{"formula": "SrCa₂Ga₂", "sg": "I4/mmm, #139", "xc": "PET-MAD-S 1.6 (machine-learned potential)", "atomic volume [Å³/atom]": 31}
{"formula": "NaLi₂Sb", "sg": "Fm3̄m, #225", "case": "(110) facet, 7.2 Å slab", "xc": "HISS+SOC", "calculated direct band gap [eV]": 1.021}
{"formula": "La₅AsP₃Sb", "sg": "Cm, #8", "xc": "MACE-MPA-0 (machine-learned potential)", "transverse acoustic velocity vT in polycrystalline form [km s⁻¹]": 2.720, "elastic Debye temperature θD [K]": 290.2}
{"formula": "LaCuO₃", "sg": "Ama2, #40", "case": "(010) facet, 19.0 Å slab", "xc": "r2SCAN+rVV10", "E_vac − E_CBM [eV]": 4.0}
{"formula": "Ag₂Al", "sg": "P4/nmm, #129", "case": "Pt atom occupying an Ag lattice site (next to 12 Ag), 1 of 16 replaced", "xc": "MACE-MPA-0 (machine-learned potential)", "energy of substitution [eV]": -0.1}
{"formula": "L12 NbRu3", "sg": "Pm-3m", "case": "(311) surface, 5.8 Å film", "xc": "GGA-PBEsol", "electron work function [eV]": 4.4}
{"formula": "IrAl₃", "sg": "Pnma, #62", "case": "(100) facet, 10.6 Å slab", "xc": "PET-OMAD-S (machine-learned potential)", "γ_surf [J/m^2]": 2.0}
{"formula": "BaAgBiSe₃", "sg": "P2₁/m, #11", "case": "(010) facet, 6.4 Å slab", "xc": "HSE06 hybrid DFT", "γ_surf [J/m^2]": 0.5}
{"formula": "ScMo₂Al₄", "sg": "I4/mmm, #139", "xc": "r2SCAN meta-GGA", "atomic volume [Å³/atom]": 16}
{"formula": "Nb₂WS₅Se", "sg": "Cm, #8", "case": "atomically thin sheet, 1-layer", "xc": "r2SCAN meta-GGA", "remark": "doubtful: it includes the strain energy of another functional's geometry", "formation energy per atom [eV per atom]": -1.1}
{"formula": "VTaCSe₂", "case": "atomically thin sheet", "xc": "WC", "density of electronic states g(E) within roughly 0.4 eV on either side of the Fermi level [states/eV per atom]": 0.290}
{"formula": "VNiSi", "sg": "Pnma, #62", "xc": "BEEF-vdW", "density of electronic states g(E) within roughly 0.4 eV on either side of the Fermi level [states/eV per atom]": 0.794}
{"formula": "In₂Ga₆N₇As", "sg": "P3m1, #156", "case": "neutral vacancy on the N sublattice (site 4 of 7), 48 atoms per supercell", "xc": "WC", "remark": "doubtful", "net spin magnetisation per cell [μB]": 0.001, "max. atomic spin moment ms [μB]": 0.000}
{"formula": "Ca₂CoSi₂O₇", "sg": "P4̄2₁m, #113", "case": "In atom occupying a Co lattice site, 1 of 4 replaced", "xc": "LDA+U", "net spin magnetisation per cell [μB]": 9.928, "max. atomic spin moment ms [μB]": 2.654}
{"formula": "CaLaAgSe₃", "sg": "Cmcm, #63", "case": "neutral vacancy on the La sublattice, 36 atoms per supercell", "xc": "r2SCAN meta-GGA", "mean radial shift ⟨Δr⟩ of the defect's first neighbours (negative if inward) [angstrom]": 0.007, "max. displacement of host atoms [angstrom]": 0.406}
{"formula": "Hf₁₂In₃Ga", "sg": "P4/mmm, #123", "case": "neutral vacancy on the Hf sublattice (site 5 of 5), vs. pure elements, 32 atoms/cell", "xc": "r2SCAN meta-GGA", "formation enthalpy [eV]": 2.2}